Simulation summary

At the EAM (force field) level, MoPt3Cu2 (space group P4/mmm) shows a shear modulus (Hill average) of 48.13 GPa, a Young's modulus (Hill average) of 133.4 GPa, an elastic constant C11 of 297.6 GPa, an elastic constant C12 of 123.7 GPa, an elastic constant C13 of 177.4 GPa and an elastic constant C33 of 207.8 GPa. According to SevenNet-l3i5 (machine-learned potential), Pd3PtAg2Ga2 (space group I4mm) has a shear modulus (Hill average) of 29.74 GPa, a Young's modulus (Hill average) of 83.35 GPa, a highest zone-centre vibration of the computed cell of 213.0 cm⁻¹, an energy of mixing from Pt2AgGa and Pd2AgGa in the P4/mmm structure of 3.084 meV/atom, a Poisson's ratio (Hill average) of 0.402 and a longitudinal speed of sound in a polycrystal of 3.991 km/s. According to GGA-PBEsol, Hg4Be3Se2Te5 (space group R3m) has a shear modulus (Hill average) of 17.64 GPa, a Young's modulus (Hill average) of 47.23 GPa, an elastic constant C11 of 65.93 GPa, an elastic constant C12 of 34.49 GPa, an elastic constant C13 of 36.29 GPa and an elastic constant C33 of 104.6 GPa. At the PET-OMAD-S (machine-learned potential) level, half-Heusler LiAlGe shows a shear modulus (Hill average) of 43.98 GPa, a Young's modulus (Hill average) of 105.7 GPa, an elastic constant C11 of 110.0 GPa, an elastic constant C12 of 33.42 GPa, an elastic constant C44 of 48.25 GPa and a Poisson's ratio (Hill average) of 0.201. According to Stillinger-Weber (force field), CdZn3SeTe2S (space group Pm) has a shear modulus (Hill average) of 31.11 GPa, a Young's modulus (Hill average) of 81.52 GPa, a highest zone-centre vibration of the computed cell of 404.1 cm⁻¹, an energy of mixing from CdZn3SeTe3 and CdZn3SeS3 in the Amm2 structure of 22.36 meV/atom, a Poisson's ratio (Hill average) of 0.310 and a longitudinal speed of sound in a polycrystal of 4.582 km/s. According to rVV10, Mg2HgI6 (space group C2/m) has a shear modulus (Hill average) of 7.87 GPa, a Young's modulus (Hill average) of 20.84 GPa and a Poisson's ratio (Hill average) of 0.324. At the GGA-PBEsol level, Fr2KIBr2 (space group C2/m) shows a shear modulus (Hill average) of 5.34 GPa, a Young's modulus (Hill average) of 13.87 GPa, a highest zone-centre vibration of the computed cell of 124.2 cm⁻¹, an energy of mixing from Fr2KI3 and Fr2KBr3 in the P-3m1 structure of 5.436 meV/atom, a Poisson's ratio (Hill average) of 0.299 and a longitudinal speed of sound in a polycrystal of 2.026 km/s. At the MACE-MPA-0+D3(BJ) (machine-learned potential) level, HfTh2O3I6 (space group Cm) shows a shear modulus (Hill average) of 16.05 GPa, a Young's modulus (Hill average) of 42.09 GPa, a highest zone-centre vibration of the computed cell of 507.6 cm⁻¹, an energy of mixing from ThOI2 and HfOI2 in the R3m structure of 23.17 meV/atom and a Poisson's ratio (Hill average) of 0.311. According to EAM (force field), Pd5Ag2Cu (space group I4/mmm) has a shear modulus (Hill average) of 43.98 GPa, a Young's modulus (Hill average) of 121.3 GPa, an elastic constant C11 of 243.9 GPa, an elastic constant C12 of 109.6 GPa, an elastic constant C13 of 148.9 GPa and an elastic constant C33 of 195.5 GPa. At the PET-OMAD-S (machine-learned potential) level, Hf2InAlC (space group P4/mmm) shows a shear modulus (Hill average) of 69.36 GPa, a Young's modulus (Hill average) of 178.5 GPa, an elastic constant C11 of 291.8 GPa, an elastic constant C12 of 65.01 GPa, an elastic constant C13 of 84.40 GPa and an elastic constant C33 of 212.0 GPa. At the GGA-PBEsol level, BeMg3TeS3 (space group Cm) shows a shear modulus (Hill average) of 20.39 GPa, a Young's modulus (Hill average) of 54.45 GPa, a highest zone-centre vibration of the computed cell of 475.7 cm⁻¹, an energy of mixing from BeMg3Te4 and BeMg3S4 in the Cm structure of 70.85 meV/atom, a Poisson's ratio (Hill average) of 0.335 and a longitudinal speed of sound in a polycrystal of 5.401 km/s. According to PET-OMat-S (machine-learned potential), Mn5Mo (space group C2/m) has a shear modulus (Hill average) of 62.51 GPa, a Young's modulus (Hill average) of 164.3 GPa, a Poisson's ratio (Hill average) of 0.314, a longitudinal speed of sound in a polycrystal of 5.188 km/s, a transverse speed of sound in a polycrystal of 2.700 km/s and an elastic Debye temperature of 393.3 K. According to GGA-PBEsol, InGa3AsBi3 (space group Amm2) has a shear modulus (Hill average) of 18.88 GPa, a Young's modulus (Hill average) of 49.59 GPa, a Poisson's ratio (Hill average) of 0.314, a longitudinal speed of sound in a polycrystal of 3.169 km/s, a transverse speed of sound in a polycrystal of 1.652 km/s and an elastic Debye temperature of 175.6 K. According to BEEF-vdW, Sr2CaPbTe4 (space group P2/m) has a shear modulus (Hill average) of 20.34 GPa, a Young's modulus (Hill average) of 50.61 GPa, a Poisson's ratio (Hill average) of 0.244, a longitudinal speed of sound in a polycrystal of 3.394 km/s and a transverse speed of sound in a polycrystal of 1.974 km/s. According to PET-MAD-S 1.6 (machine-learned potential), Cs2AsF5 (space group I4mm) has a shear modulus (Hill average) of 7.56 GPa, a Young's modulus (Hill average) of 19.87 GPa, an elastic constant C11 of 26.87 GPa, an elastic constant C12 of 11.37 GPa, an elastic constant C13 of 14.02 GPa and an elastic constant C33 of 29.29 GPa. According to GGA-PBEsol, MgYNO (space group P4/mmm) has a shear modulus (Hill average) of 115.5 GPa, a Young's modulus (Hill average) of 278.4 GPa, an elastic constant C11 of 292.4 GPa, an elastic constant C12 of 66.59 GPa and an elastic constant C13 of 88.59 GPa.